Computed values

PET-MAD-S 1.6 (machine-learned potential) predicts that the (001) surface of PdAu2Al6 in Immm (19.0 Å film) has a surface energy of 1.21 J/m².
LDA predicts that a (100) slab of ordered Ta0.5Nb0.5N in Imm2, orthorhombic (slab thickness = 8.7 Å) (remark: doubtful: it includes the strain energy of another functional's geometry) has a surface energy of 3.76 J/m².
PBEsol predicts that a (100) slab of La4Sn2O in I4/mmm, tetragonal (slab thickness = 4.8 Å) has a surface energy of 0.86 J/m².
r2SCAN+SOC predicts that the (010) surface of Ca3YHf2As6 in C2/m (17.8 Å film) (remark: doubtful: it includes the strain energy of another functional's geometry) has a surface energy of 1.17 J/m².
r2SCAN predicts that a (100) slab of cadmium selenate in Pmn21, orthorhombic (slab thickness = 13.1 Å) has a surface energy of 0.45 J/m².
PBEsol gives a (010) slab of TlCuTiTe3 in P21/m, monoclinic (slab thickness = 5.8 Å) a surface energy of 0.48 J/m².
PBEsol gives the (100) surface of CdHg2Se2Te in Cmc21 (13.2 Å film) a surface energy of 0.16 J/m².
PBEsol gives a (100) slab of Zr2TaGe2 in P4/mbm, tetragonal (slab thickness = 3.5 Å) a surface energy of 2.53 J/m².
MS1 predicts that a (100) slab of ordered Pt2Ge0.2Si0.8 in C2/m, monoclinic (slab thickness = 10.2 Å) (remark: doubtful: it includes the strain energy of another functional's geometry) has a surface energy of 1.71 J/m².
HISS predicts that a (110) slab of Sc3TiIr4 in P4/mmm, tetragonal (slab thickness = 8.7 Å) (remark: doubtful: it includes the strain energy of another functional's geometry) has a surface energy of 2.30 J/m².
r2SCAN+rVV10 predicts that the (11-20) surface of kotulskite (PdTe) in P63/mmc (6.2 Å film) (remark: doubtful: it includes the strain energy of another functional's geometry) has a surface energy of 0.70 J/m².
vdW-DF3-opt1 gives a (100) slab of Y2CuSe in Cmcm, orthorhombic (slab thickness = 7.7 Å) (remark: doubtful: it includes the strain energy of another functional's geometry) a surface energy of 1.37 J/m².
PBEsol predicts that the (11-20) surface of MgCuAs in P3m1 (8.2 Å film) has a surface energy of 0.89 J/m².
r2SCAN+D3(BJ)-ATM gives the (110) surface of Hf3ZnO in Cmcm (6.4 Å film) a surface energy of 2.26 J/m².
optB88-vdW gives a (110) slab of rock salt tin selenide in Fm-3m, cubic (slab thickness = 10.5 Å) a surface energy of 0.52 J/m².
HSE06 gives the (100) surface of HgZnTe2 in Pmn21 (8.9 Å film) a surface energy of 0.17 J/m².
SG4 predicts that a (100) slab of Au2Zn3 in Fdd2, orthorhombic (slab thickness = 4.6 Å) (remark: doubtful: it includes the strain energy of another functional's geometry) has a surface energy of 0.91 J/m².
r2SCAN+D3(BJ)+SOC predicts that a (100) slab of TaIrZn2 in I-4m2, tetragonal (slab thickness = 8.3 Å) has a surface energy of 2.53 J/m².
r2SCAN predicts that a (100) slab of Ba2SnBi2 in Cmc21, orthorhombic (slab thickness = 9.4 Å) has a surface energy of 0.49 J/m².
LDA gives the (110) surface of Al2CO in I-42d (9.4 Å film) (remark: doubtful: it includes the strain energy of another functional's geometry) a surface energy of 2.25 J/m².
BEEF-vdW gives the (100) surface of In4AlAs5 in I-4 (14.2 Å film) (remark: doubtful: it includes the strain energy of another functional's geometry) a surface energy of 0.69 J/m².
r2SCAN+D4 gives a (100) slab of SrIn8 in I4/mmm, tetragonal (slab thickness = 19.6 Å) (remark: doubtful: it includes the strain energy of another functional's geometry) a surface energy of 0.43 J/m².
HSE06 predicts that the (010) surface of Sc2CoSiGe in C2/m (3.9 Å film) (remark: doubtful: it includes the strain energy of another functional's geometry) has a surface energy of 1.96 J/m².
PET-OMat-S (machine-learned potential) predicts that a (11-20) slab of Au5In2Sb2 in P-3m1, trigonal (slab thickness = 6.1 Å) (remark: doubtful: the cell's symmetry or starting geometry may have kept it from a lower structure) has a surface energy of 0.47 J/m².